Computed values

Within DFT-HSE06, the (001) surface of Hf3TiIn (Cmcm) (6.5 Å film) is found to have a work function of 3.92 eV.
Au3InSbBi(001) surface (#11) (8.8 Å film) was studied in DFT-HSE06, where its work function equals 4.38 eV.
Within DFT-r2SCAN, Ga2Ni3Ba(100) surface (#2) (8.2 Å film) is found to have a work function of 2.82 eV.
Within DFT-HSE06, the (110) surface of Sc2HfCu (P4/mmm) (6.7 Å film) is found to have a work function of 3.16 eV.
Al2Co3W(110) surface (#123) (3.9 Å film) was studied in PBEsol+SOC, where its work function equals 4.76 eV.
Within BLYP, perovskite NbCaO3(001) surface (8.2 Å film) is found to have a work function of 2.27 eV.
Within DFT-HSE06, InZrSc2(100) surface (#139) (10.9 Å film) is found to have a work function of 3.46 eV.
Within HSEsol, Nb3Ta2Zr(110) surface (#123) (9.3 Å film) is found to have a work function of 4.64 eV.